HSE06 hybrid DFT predicts that Zr2Ta3Al (Cmmm) (remark: doubtful: the cell and its end members may not have kept one structure) has an energy of mixing from Ta5Al and Zr5Al in the Cmmm structure of 126.3 meV/atom.
EAM (force field) predicts that orthorhombic Zr4TaAl (Amm2, No. 38) (remark: doubtful: the cell and its end members may not have kept one structure) has an energy of mixing from Ta5Al and Zr5Al in the Cmmm structure of -13.57 meV/atom.